Calculated properties

hexagonal Mg4IrNiIn2 (space group No. 187) by rMS-RPBEl → density of states within about 0.4 eV of the Fermi level 0.473 states/eV per atom
trigonal Y3PdZn3Ge2 (space group No. 157), Zn_{Ge}^× defect, 54-atom cell by r²SCAN → density of states within about 0.4 eV of the Fermi level 0.394 states/eV per atom
hexagonal Sc5Si3 (space group No. 193), Cd_{Sc} defect (15-fold site), 1 in 20 by r²SCAN+SOC → density of states within about 0.4 eV of the Fermi level 0.588 states/eV per atom
orthorhombic Zr3GaO (space group No. 63), Ga_{Zr}^× defect (15-fold site), 30-atom cell by HSEsol → density of states within about 0.4 eV of the Fermi level 0.437 states/eV per atom
ZrMnZn4 (space group F-43m) by vdW-DF-cx → density of states within about 0.4 eV of the Fermi level 0.494 states/eV per atom, spin polarisation near the Fermi level -56.14 %, largest spin moment on one atom 2.351 μB
monoclinic Zr5TaRu8Ga2 (space group No. 10) by r²SCAN → density of states within about 0.4 eV of the Fermi level 0.272 states/eV per atom, energy of mixing from Zr3Ru4Ga and Ta3Ru4Ga in the R-3m structure -34.88 meV/atom
tetragonal SrCoSi (space group No. 129) by r²SCAN+SOC → density of states within about 0.4 eV of the Fermi level 0.552 states/eV per atom
tetragonal Mg2TiRh4In (space group No. 123) by LDA (VWN) → density of states within about 0.4 eV of the Fermi level 0.288 states/eV per atom
tetragonal MgV2Ga4 (space group No. 139) by SOGGA11 → density of states within about 0.4 eV of the Fermi level 0.572 states/eV per atom
orthorhombic FePt2Ni5 (space group No. 65), O_{i}^× defect, 32-atom cell by PBEsol → density of states within about 0.4 eV of the Fermi level 1.242 states/eV per atom, spin polarisation near the Fermi level -38.64 %, largest spin moment on one atom 2.900 μB
B2 nickel monoaluminide (space group No. 221), vanadium incorporated on the nickel sublattice, 1 in 16 by r²SCAN → density of states within about 0.4 eV of the Fermi level 0.534 states/eV per atom
hexagonal Nb3CN2 (space group No. 187), F_{N} defect (site 2 of 3), 1 in 16 by r²SCAN → density of states within about 0.4 eV of the Fermi level 0.316 states/eV per atom
tetragonal FePtPd3Ni3 (space group No. 115), Pt_{Pd}^× defect (next to 2 Fe, 6 Ni, 2 Pd and 2 Pt), 32-atom cell by PBEsol → density of states within about 0.4 eV of the Fermi level 1.227 states/eV per atom, spin polarisation near the Fermi level -44.17 %, net spin moment of the cell 25.49 μB, largest spin moment on one atom 3.149 μB
tetragonal Pt2CuAl (space group No. 123), He_{i}^× defect, 32-atom cell by r²SCAN+D3(BJ) → density of states within about 0.4 eV of the Fermi level 0.207 states/eV per atom
L21 ZrAu2In, Zn_{Au} defect, 1 in 16 by r²SCAN+D3(BJ)-ATM → density of states within about 0.4 eV of the Fermi level 0.359 states/eV per atom
purple plague (gold dialuminide) by PBEsol+D3(BJ) → density of states within about 0.4 eV of the Fermi level 0.294 states/eV per atom
trigonal Ti2N (dititanium nitride) (space group No. 164), V_{N}^× defect, 27-atom cell by r²SCAN+rVV10 → density of states within about 0.4 eV of the Fermi level 0.754 states/eV per atom
tetragonal Ba3Fe2O5Te (space group No. 123), P_{O} defect (site 2 of 2), 1 in 15 by PBEsol (remark: not the ground state) → density of states within about 0.4 eV of the Fermi level 0.506 states/eV per atom, spin polarisation near the Fermi level -22.34 %, net spin moment of the cell 21.36 μB, largest spin moment on one atom 3.207 μB
trigonal TiV2MoN4 (space group No. 156) by r²SCAN+SOC → density of states within about 0.4 eV of the Fermi level 0.406 states/eV per atom
orthorhombic Ba5RhAu2 (space group No. 55), V_{Ba}^× defect (next to 2 Rh), 32-atom cell by PBEsol → density of states within about 0.4 eV of the Fermi level 0.657 states/eV per atom
Ta8Mo (space group I4/mmm) by rev-vdW-DF2 → density of states within about 0.4 eV of the Fermi level 1.192 states/eV per atom
monoclinic ScHf2Zn9 (space group No. 12) by r²SCAN+SOC → density of states within about 0.4 eV of the Fermi level 0.577 states/eV per atom
tetragonal Ti5Si4 (space group No. 92), Ge_{Si} defect (site 2 of 2), 1 in 16 by r²SCAN → density of states within about 0.4 eV of the Fermi level 0.596 states/eV per atom
cubic Y2IrRh (space group No. 225), Pd_{Ir} defect, 1 in 8 by PBEsol → density of states within about 0.4 eV of the Fermi level 0.422 states/eV per atom